Calculated properties

According to RPBE, diffusion of the pair of substitutional S and a vacancy on Al sites along the Σ3 (111)[1-10] symmetric tilt grain boundary in CsCl-type RuAl (remark: not checked against measurements; a path might leave an antisite behind; the defect's lowest form includes an antisite, and might come apart; not relaxed in its magnetic state; a lower path may exist) has a lowest activation energy for migration along the boundary minus that in the bulk of -1.07 eV and a migration barrier in the easiest direction minus the bulk's, plus the segregation energy of -2.62 eV.